DFT results

According to HSE06+BSE, monoclinic O6 Sn1 Sr2 Ti1 [C2/m, #12] has a binding energy of the lowest direct exciton of 0.687 eV and a refractive index at 589 nm with excitons of 2.257.

According to HSE06+BSE, RbNa2H3 [Immm] (on the lattice of CsNa2H3) has a binding energy of the lowest direct exciton of 0.918 eV, an energy of the lowest bright exciton of 3.272 eV and a refractive index at 589 nm with excitons of 2.040.

According to G0W0+BSE, alpha-aluminum trifluoride [R-3c, #167] has a binding energy of the lowest direct exciton of 1.925 eV, an energy of the lowest bright exciton of 11.22 eV and a refractive index at 589 nm with excitons of 1.355. In the lab, it shows a refractive index of 1.35 (at 500 nm).

At the HSE06+BSE level, tetragonal H5 K2 Sc1 [P4/mmm, #123] (using the K2AlH5 cell parameters) shows a binding energy of the lowest direct exciton of 1.547 eV and an energy of the lowest bright exciton of 1.922 eV.

At the HSE06+BSE level, Mg2SiO4 [I-42d] (at 6 GPa) shows a binding energy of the lowest direct exciton of 0.803 eV and a refractive index at 589 nm with excitons of 1.720. Experimentally, Mg2SiO4 (forsterite) at ambient pressure has a refractive index of 1.67 (at 589 nm, single value for birefringent crystal).

At the HSE06+BSE level, rhombohedral Lu1 Na1 Te2 [R-3m, #166] (using the NaLaTe2 cell parameters) (remark: doubtful) shows a binding energy of the lowest direct exciton of 0.341 eV, an energy of the lowest bright exciton of 2.620 eV and a refractive index at 589 nm with excitons of 3.147.

At the G0W0+BSE level, tetragonal H4 Li2 Mg1 [I4/mmm, #139] shows a binding energy of the lowest direct exciton of 0.714 eV, an energy of the lowest bright exciton of 5.738 eV and a refractive index at 589 nm with excitons of 1.924.

According to HSE06+BSE, rhombohedral Au1 Br1 O2 Sr2 [R-3m, #166] has a binding energy of the lowest direct exciton of 0.949 eV, an energy of the lowest bright exciton of 2.945 eV and a refractive index at 589 nm with excitons of 2.075.

According to HSE06+BSE, trigonal aluminium sulphide (Al2S3) [P3m1, #156] has a binding energy of the lowest direct exciton of 0.335 eV and a refractive index at 589 nm with excitons of 2.500.

At the G0W0+BSE level, monoclinic RbCN [Cc, #9] shows a binding energy of the lowest direct exciton of 3.114 eV, an energy of the lowest bright exciton of 6.300 eV and a refractive index at 589 nm with excitons of 1.470.

At the G0W0+BSE level, TlBiF6 [R-3m] shows a binding energy of the lowest direct exciton of 1.548 eV, an energy of the lowest bright exciton of 3.727 eV and a refractive index at 589 nm with excitons of 1.735.

At the HSE06+BSE level, LuOF [Pnma] (on the lattice of ScOF) (remark: doubtful) shows a binding energy of the lowest direct exciton of 1.232 eV, an energy of the lowest bright exciton of 6.534 eV and a refractive index at 589 nm with excitons of 1.898.

According to HSE06+BSE, anatase hafnium dioxide [I4_1/amd, #141] has a binding energy of the lowest direct exciton of 0.568 eV, an energy of the lowest bright exciton of 5.794 eV and a refractive index at 589 nm with excitons of 2.073. Measurements on HfO2 (phase not stated) find a refractive index of 2.08 (at 480 nm).

According to HSE06+BSE, Sr2SCl2 [R-3m] has a binding energy of the lowest direct exciton of 0.976 eV, an energy of the lowest bright exciton of 4.271 eV and a refractive index at 589 nm with excitons of 2.012.

At the G0W0+BSE level, monoclinic plumbic chloride (PbCl4) [C2/c, #15] (under an applied pressure of 4.5 GPa) shows a binding energy of the lowest direct exciton of 0.508 eV, an energy of the lowest bright exciton of 2.941 eV and a refractive index at 589 nm with excitons of 2.242.

At the HSE06+BSE level, monoclinic Ba1 C1 F1 [C2/m, #12] (-1.2% biaxial strain parallel to (001)) shows a binding energy of the lowest direct exciton of 1.296 eV, an energy of the lowest bright exciton of 4.138 eV and a refractive index at 589 nm with excitons of 1.781.

According to HSE06+BSE, monoclinic Cl4 F2 Lu1 Y1 [C2, #5] (remark: doubtful) has a binding energy of the lowest direct exciton of 0.871 eV, an energy of the lowest bright exciton of 5.565 eV and a refractive index at 589 nm with excitons of 1.981.

According to HSE06+BSE, Li6NO5I [F-43m] has a binding energy of the lowest direct exciton of 1.113 eV, an energy of the lowest bright exciton of 5.069 eV and a refractive index at 589 nm with excitons of 1.833.

At the HSE06+BSE level, rhombohedral Ca3 O6 Se1 [R-3, #148] shows a binding energy of the lowest direct exciton of 1.651 eV and a refractive index at 589 nm with excitons of 1.932.

According to HSE06+BSE, tetragonal hafnium germanate (HfGeO4) [I4_1/amd, #141] (using the HfSiO4 cell parameters) has a binding energy of the lowest direct exciton of 0.606 eV and a refractive index at 589 nm with excitons of 1.992.

At the HSE06+BSE level, trigonal Hf1 Nb1 O6 Y1 [P-31c, #163] (using the LaHfNbO6 cell parameters) shows a binding energy of the lowest direct exciton of 1.157 eV, an energy of the lowest bright exciton of 4.086 eV and a refractive index at 589 nm with excitons of 2.141.

According to HSE06+BSE, triclinic disodium disulfide (NaS) [P-1, #2] has a binding energy of the lowest direct exciton of 1.363 eV and an energy of the lowest bright exciton of 1.510 eV.

According to HSE06+BSE, rhombohedral O12 W1 Y6 [R-3, #148] (+1.2% axial strain in the [0001] direction) has a binding energy of the lowest direct exciton of 1.128 eV, an energy of the lowest bright exciton of 4.118 eV and a refractive index at 589 nm with excitons of 2.154.

According to HSE06+BSE, rhombohedral Au1 F6 Li1 [R-3, #148] has a binding energy of the lowest direct exciton of 3.752 eV and an energy of the lowest bright exciton of 3.160 eV.